Computed values

r2SCAN meta-GGA predicts that Rb3NaPb2F9 in P-3m1 has a ⟨q_Bader⟩(Rb) of 0.91 e, a ⟨q_Bader⟩(Na) of 0.90 e, a ⟨q_Bader⟩(Pb) of 1.75 e and a ⟨q_Bader⟩(F) of -0.79 e.